Computed values

1. D4 silver antimony telluride, (110)-oriented surface, 9.0 Å film: DFT-PBEsol (remark: doubtful: the k-mesh, or the interpolation on it, may be too coarse) vacuum work function 4.3 eV